{"compound": "TiN(100) (clean surface)", "system": "Mo(CO)6 adsorbed on a full inhibitor layer of (dimethylamino)dimethyl(octyl)silane (bound by SiMe2(nOct)(NMe2) → SiC12H28N* + ½ H2; 1.1 per nm²), 1.78 nm² supercell", "method": "optB88-vdW//r²SCAN+rVV10", "remark": "not checked against measurements", "molecular adsorption energy (negative if bound) [eV]": -1.01}
{"compound": "β-Si3N4(0001) with 6.0 OH and 6.0 NH per nm², carrying the product of O-H* + MoCp2H2 → O-MoH(C5H5)2* + H2", "system": "H2 adsorbed, 1.50 nm² cell", "method": "ωB97M-V//r²SCAN+rVV10", "remark": "not checked against measurements; the slab has a lower form", "molecular adsorption energy (negative if bound) [eV]": -0.09}
{"compound": "clean Ru(0001) surface", "system": "trihydrido(trimethylamine)aluminium adsorbed on a full inhibitor layer of (dimethylamino)trimethylsilane (bound by SiMe3(NMe2) → SiC5H14N* + ½ H2; 1.9 per nm²), 1.57 nm² supercell", "method": "r²SCAN+rVV10", "remark": "not checked against measurements; it binds more strongly between the inhibitors", "molecular adsorption energy (negative if bound) [eV]": -0.44}
{"compound": "clean Cu(111) surface", "system": "bis(ethylcyclopentadienyl)ruthenium adsorbed on a full inhibitor layer of butyl(dimethylamino)dimethylsilane (bound by SiMe2(nBu)(NMe2) → SiC8H20N* + ½ H2; 1.3 per nm²), 1.48 nm² supercell", "method": "rev-vdW-DF2//r²SCAN+rVV10", "remark": "not checked against measurements", "molecular adsorption energy (negative if bound) [eV]": -0.77}
{"compound": "clean NiSi(010) (Pnma setting, b the shortest axis)", "system": "MoF6 adsorbed, 1.13 nm² supercell", "method": "r²SCAN+rVV10", "remark": "not checked against measurements; a lower, reacted state exists; the adsorbed molecule has a nearly broken bond; the slab has a lower form", "molecular adsorption energy (negative if bound) [eV]": -3.54}
{"compound": "amorphous SiO2 with 4.1 Si-CH3 per nm²", "system": "tetrakis(ethylmethylamido)hafnium adsorbed, 1.45 nm² cell", "method": "rev-vdW-DF2//r²SCAN+rVV10", "remark": "not checked against measurements; one patch of a glass that a learned potential made; the slab may have a lower form", "molecular adsorption energy (negative if bound) [eV]": -0.78}
{"compound": "amorphous HfO2 with 6.7 F per nm²", "system": "MoO2Cl2 adsorbed on a full inhibitor layer of butanethiol (bound by BuSH + F* → C4H9S* + HF; 4.2 per nm²), less one molecule per cell,, 1.19 nm² cell", "method": "rev-vdW-DF2//r²SCAN+rVV10", "remark": "not checked against measurements; one patch of a glass that a learned potential made; the slab has a lower form", "molecular adsorption energy (negative if bound) [eV]": -0.82}
{"compound": "clean Mo(110) surface", "system": "Mo(CO)6 adsorbed on a full inhibitor layer of acetic acid (bound by AcOH → C2H3O* + O* + ½ H2; 3.9 per nm²), less one molecule per cell,, 1.54 nm² supercell", "method": "r²SCAN+rVV10", "remark": "not checked against measurements", "molecular adsorption energy (negative if bound) [eV]": -0.80}
{"compound": "disordered RuO2 layer on Ru(0001), with 3.8 OH per nm² (a model of ruthenium's native oxide)", "system": "MoCl5 adsorbed on a full inhibitor layer of 3-hexyne (bound by hexyne → C6H10*; 0.6 per nm²), 1.57 nm² supercell", "method": "r²SCAN+rVV10", "remark": "not checked against measurements; its electronic state is in doubt; one patch of a glass that a learned potential made", "molecular adsorption energy (negative if bound) [eV]": -2.24}
{"compound": "bare W(110)", "system": "dicarbonyl(methylcyclopentadienyl)(nitrosyl)molybdenum adsorbed on a full inhibitor layer of butanethiol (bound by BuSH → C4H9S* + ½ H2; 6.1 per nm²), less one molecule per cell,, 1.48 nm² cell", "method": "rev-vdW-DF2//r²SCAN+rVV10", "remark": "not checked against measurements; it binds more strongly between the inhibitors; the reference layer relaxed to a lower form", "molecular adsorption energy (negative if bound) [eV]": -0.56}
{"compound": "bare C54 TiSi2(001) surface", "system": "MoCl5 adsorbed on a full inhibitor layer of bis(dimethylamino)dimethylsilane (bound by SiMe2(NMe2)2 → SiC4H12N* + C2H6N*; 1.3 per nm²), less one molecule per cell,, 1.57 nm² supercell", "method": "rev-vdW-DF2//r²SCAN+rVV10", "remark": "not checked against measurements; its electronic state is in doubt; the slab has a lower form", "molecular adsorption energy (negative if bound) [eV]": -7.31}
{"compound": "bare W-terminated WC(0001)", "system": "RuO4 adsorbed, 0.88 nm² supercell", "method": "r²SCAN+rVV10", "remark": "not checked against measurements; a bond of the adsorbed molecule is much longer than in the gas; a lower, reacted state exists", "molecular adsorption energy (negative if bound) [eV]": -7.68}